With r2SCAN meta-GGA, we obtain for an O atom (neighbours Zn at 1.92 Å (which has 4 O), In at 2.08 Å (5 O), In at 2.08 Å (5 O); 3.91 Å from the defect) at an O vacancy (charge 0; the missing O was bonded to 2 In and 2 Zn; nearest metals In at 1.4 Å, Zn at 1.8 Å, In at 2.4 Å, Zn at 2.8 Å and In at 3.8 Å) in InGaZnO₄ with an amorphous structure (remark: not checked against measurements; a learned potential made the glass; with the core hole its sign may differ) an initial-state O 1s binding energy relative to the average for oxygen in the defect-free film of -0.48 eV and an initial-state O 1s core-level binding energy shift relative to the same atom in the defect-free structure of -0.59 eV. Calculations on the reaction O-H* + HfCpCl3 → O-Hf(C5H5)Cl2* + HCl (HfCpCl3 = trichloro(cyclopentadienyl)hafnium) at a full inhibitor layer of (dimethylamino)trimethylsilane (bound by SiMe3(NMe2) + H* → SiC3H9* + C2H7N; 2.8 per nm²) on amorphous SiO₂ with 4.1 OH per 100 Å² of surface (1.45 nm² cell) with rev-vdW-DF2//r²SCAN+rVV10 (remark: not checked against measurements; one patch of a glass that a learned potential made; the slab has a lower form) yield an apparent activation energy relative to the separated reactants of 1.78 eV, an activation barrier from the adsorbed state of 2.27 eV, a TS energy on the inhibited surface relative to that on the uninhibited surface, each at its best site of 2.10 eV, a reaction energy from the separated reactants to the adsorbed products of 1.40 eV and a reaction energy from the separated reactants to the separated products of 1.13 eV. Calculations on Be on Hf's site in monoclinic HfO2 in P21/c with r²SCAN with HSE06 band edges (remark: the host's gap may be too narrow; the carriers probably lie mostly on the host's atoms) yield a (2+/+) CTL above the VBM of 0.78 eV and a (2+/+) CTL below the CBM of 4.90 eV. Calculations on In on Si's site next to a vacancy of Si in diamond cubic Si in Fd-3m (charge 0, spin 1/2, about C2h symmetry, nucleus: In with 6 Si at 2.85 to 2.87 Å, part of the defect, 2.85 Å from the atom with the most spin) with DD-PBE0 on HSE06 geometries (remark: sensitive to the k-mesh) yield an atomic spin population (Voronoi partitioning) of 0.001 electrons. With optB88-vdW//rev-vdW-DF2, we obtain for RuO₃* dissociation to RuO₂* + O* on N/Ru(0001) with 5.9 N atoms/nm² (1.02 nm² cell) (remark: the same calculation in rev-vdW-DF2 missed its lab check on clean surfaces' barriers; any barrier to entering the layer is left out) an ETS − E(gas-phase reactant) of -3.31 eV.